At the HSE level, K2Al2Se3S [P1] shows a density ρ of 2.756 g/cm^3, an average nearest-neighbour interatomic distance of 2.561 Å, a lattice constant a of 6.031 Å, a length of lattice vector b of 6.928 Å, a unit-cell parameter c of 6.965 Å and a mean interatomic distance between sulfur and its 2 nearest neighbouring atoms of 2.251 Å.
At the r²SCAN level, ordered InSb2O4Br0.5Cl0.5 [I4/mmm, No. 139] shows a density ρ of 6.439 g/cm^3, an average nearest-neighbour interatomic distance of 2.315 Å, a lattice constant a of 5.273 Å, a unit-cell parameter c of 17.81 Å, a mean interatomic distance between bromine and its 20 nearest neighbouring atoms of 3.530 Å and a mean interatomic distance between chlorine and its 20 nearest neighbouring atoms of 3.530 Å.
According to r²SCAN, Re2Ta2W3 [Cm, No. 8] has a density ρ of 18.98 g/cm^3, an average nearest-neighbour interatomic distance of 2.736 Å, a lattice constant a of 9.559 Å, a length of lattice vector b of 4.481 Å, a unit-cell parameter c of 5.280 Å and a lattice parameter β (conventional cell) of 95.84 degrees.
At the r²SCAN level, ordered FeTe0.25Se0.75S [Cm, No. 8] shows a density ρ of 6.309 g/cm^3, an average nearest-neighbour interatomic distance of 2.300 Å, a lattice constant a of 9.450 Å, a length of lattice vector b of 7.052 Å, a unit-cell parameter c of 7.161 Å and a lattice parameter β (conventional cell) of 127.8 degrees.
At the GGA-PBEsol level, Al2Co3Cu8Pt [Pm, No. 6] shows a density ρ of 9.292 g/cm^3, an average nearest-neighbour interatomic distance of 2.501 Å, a lattice constant a of 4.488 Å, a length of lattice vector b of 2.610 Å, a unit-cell parameter c of 14.34 Å and a lattice parameter β (conventional cell) of 96.32 degrees.
At the r²SCAN level, Co2Cr2TaV3 [I4mm, No. 107] (remark: doubtful) shows a density ρ of 8.973 g/cm^3, an average nearest-neighbour interatomic distance of 2.527 Å, a lattice constant a of 4.194 Å, a unit-cell parameter c of 11.69 Å, a mean interatomic distance between tantalum and its 14 nearest neighbouring atoms of 2.745 Å and a mean interatomic distance between vanadium and its 14 nearest neighbouring atoms of 2.719 Å.
According to r²SCAN, NbPt2 [Fmmm, No. 69] has a density ρ of 16.47 g/cm^3, an average nearest-neighbour interatomic distance of 2.749 Å and a mean interatomic distance between niobium and its 10 nearest neighbouring atoms of 2.782 Å.
According to GGA-PBEsol, BeSTeZn [Cm, No. 8] has a density ρ of 4.724 g/cm^3, an average nearest-neighbour interatomic distance of 2.264 Å, a lattice constant a of 12.83 Å, a length of lattice vector b of 3.881 Å, a unit-cell parameter c of 6.714 Å and a lattice parameter β (conventional cell) of 100.2 degrees.
According to r²SCAN, CoRh2S3Se [R-3m, No. 166] has a density ρ of 6.344 g/cm^3, an average nearest-neighbour interatomic distance of 2.218 Å, a lattice constant a of 6.859 Å, a unit-cell parameter c of 16.96 Å, a mean interatomic distance between sulfur and its 4 nearest neighbouring atoms of 2.323 Å and a mean interatomic distance between selenium and its 4 nearest neighbouring atoms of 2.407 Å.
At the r²SCAN level, Cu3NiV4 [Fmm2, No. 42] shows a density ρ of 7.759 g/cm^3, an average nearest-neighbour interatomic distance of 2.447 Å, a lattice constant a of 4.902 Å, a length of lattice vector b of 8.448 Å, a unit-cell parameter c of 9.367 Å and a mean interatomic distance between nickel and its 12 nearest neighbouring atoms of 2.578 Å.
At the HSE level, TiSe2 [Pca21] shows a density ρ of 5.675 g/cm^3, an average nearest-neighbour interatomic distance of 2.490 Å, a lattice constant a of 6.362 Å, a length of lattice vector b of 6.155 Å, a unit-cell parameter c of 6.151 Å and a mean interatomic distance between titanium and its 7 nearest neighbouring atoms of 2.626 Å. In experiments on TiSe2 (hexagonal, P-3m1), the density is 5.26 g/cm³.
At the r²SCAN level, Ge2MnNi4Si4 [C2, No. 5] shows a density ρ of 5.955 g/cm^3, an average nearest-neighbour interatomic distance of 2.283 Å, a lattice constant a of 10.29 Å, a length of lattice vector b of 6.016 Å, a unit-cell parameter c of 6.068 Å and a lattice parameter β (conventional cell) of 125.7 degrees.
According to r²SCAN, Ge2Nb2PdPt [Pmc21, No. 26] has a density ρ of 10.99 g/cm^3, an average nearest-neighbour interatomic distance of 2.538 Å, a lattice constant a of 3.857 Å, a length of lattice vector b of 7.586 Å, a unit-cell parameter c of 6.535 Å and a mean interatomic distance between platinum and its 4 nearest neighbouring atoms of 2.502 Å.
According to r²SCAN, Al3Cu2IrY3 [P-62m, No. 189] has a density ρ of 6.374 g/cm^3, an average nearest-neighbour interatomic distance of 2.745 Å, a lattice constant a of 6.979 Å, a unit-cell parameter c of 4.119 Å and a mean interatomic distance between copper and its 9 nearest neighbouring atoms of 2.877 Å.
According to GGA-PBEsol, ordered Cs0.5K1.5In3 [I4mm, No. 107] has a density ρ of 4.321 g/cm^3, an average nearest-neighbour interatomic distance of 3.163 Å, a lattice constant a of 6.800 Å, a unit-cell parameter c of 15.61 Å, a mean interatomic distance between cesium and its 12 nearest neighbouring atoms of 3.974 Å and a mean interatomic distance between potassium and its 12 nearest neighbouring atoms of 3.969 Å.
At the r²SCAN level, AlB3Ir6Y2 [P-6m2, No. 187] shows a density ρ of 13.41 g/cm^3, an average nearest-neighbour interatomic distance of 2.367 Å, a lattice constant a of 5.462 Å, a unit-cell parameter c of 6.663 Å, a mean interatomic distance between boron and its 6 nearest neighbouring atoms of 2.251 Å and a mean interatomic distance between aluminum and its 6 nearest neighbouring atoms of 2.432 Å.